Crystal	Space group	Case	Theory	Remark	Result
SrAgO2	P4/mmm	N substituting for O, 1 in 16	optB88-vdW	doubtful: it includes the strain energy of another functional's geometry	substitution energy 4.32 eV
filled skutterudite LaRu4As12	-	As-site Pb (Pb_As), 1 in 24	rev-vdW-DF2	-	density of states within about 0.4 eV of the Fermi level 0.389 states/eV per atom
4H-SiC	-	C-site Cl (Cl_C) (site 1 of 2), 1 in 16	r2SCAN meta-GGA	-	lattice constant a 3.120 Å; lattice constant c 10.21 Å; mean distance from the doped site to its 4 nearest neighbours 2.377 Å; change in volume per atom 4.166 %
La2Mn2CGe2	C2/m	(010) face, 8.2 Å film	r2SCAN meta-GGA	-	density of states within about 0.2 eV of the Fermi level 0.609 states/eV per atom; spin polarisation near the Fermi level 2.09 %; largest spin moment on one atom 3.291 μB
CdHg3STe3	Amm2	-	r2SCAN meta-GGA	-	volume 32.9 Å³/atom
HfZrCoAs	P21/m	(001) surface, 14.0 Å film	HISS	doubtful: it includes the strain energy of another functional's geometry	surface energy 1.91 J/m2
ScTiP	P4/nmm	(100) face, 13.0 Å film	DFT (PBEsol)	-	calculated band gap 0.00 eV
Rb2RuCl5Br	I4mm	-	SevenNet-0 (machine-learned potential)	without LO-TO splitting	highest zone-center phonon frequency 296 cm-1